Calculated properties

Calculations on Co4 Ge2 La1 Sc3 Si2 (I4mm) (-3% (001) biaxial strain) with HSE yield a computed band gap E_g of 0.17 eV.
Calculations on Se4 Ti1 Zr1 (P2/m) (-1% axial strain in the [010] direction) with r2SCAN+D3(BJ) yield a computed band gap E_g of 0.00 eV.
With BEEF-vdW, we obtain for Cr2 Ru3 Sn1 (P4/mmm) a computed band gap E_g of 0.00 eV.
With HSE12s, we obtain for Hf1 S4 W1 (P-6m2) a computed band gap E_g of 0.00 eV.
With HSE, we obtain for Ta3V3N10 (Amm2) (-0.5% biaxial strain in the (001) plane) a computed band gap E_g of 1.32 eV.
With HSE, we obtain for La3 Lu1 O9 Sc2 (P3m1) (-3% biaxial strain parallel to (0001), zero out-of-plane strain) a computed band gap E_g of 4.51 eV.
With HSE, we obtain for Li5PSe (P4/mmm) (on the lattice of Li5PS) a computed band gap E_g of 2.14 eV.
Calculations on Pd4Ag2ZnGa (P4/mmm) with WC yield a computed band gap E_g of 0.00 eV.
With PBE0, we obtain for Ga1 N4 Sc1 Y2 (Cmmm) a computed band gap E_g of 2.36 eV.
With HSE06+D3(BJ), we obtain for Ge1 In1 S3 (C2/m) (under 1.5 GPa pressure) a computed band gap E_g of 1.47 eV.
Calculations on YbMn2Ge2 (I4/mmm) with GGA-PBEsol (remark: not the ground state; 4f levels left out) yield a computed band gap E_g of 0.00 eV.
Calculations on Ba2 Hf1 S1 Se1 Te2 (Immm) with MS-PBEl yield a computed band gap E_g of 0.46 eV.
Calculations on vanadium digermanide (P6₂22) (+3.6% biaxial strain parallel to (11-20), zero out-of-plane strain) with GGA-PBEsol yield a computed band gap E_g of 0.00 eV.
With SOGGA11-X, we obtain for LaHgSbS (R-3m) (-3.6% biaxial strain in the (0001) plane) a computed band gap E_g of 1.91 eV.
Calculations on Bi1 S3 Sc1 (P2₁/m) with SOGGA11-X yield a computed band gap E_g of 3.51 eV.
With HSE, we obtain for Al3 In1 P4 (Amm2) (-1% (100) biaxial strain) a computed band gap E_g of 2.19 eV.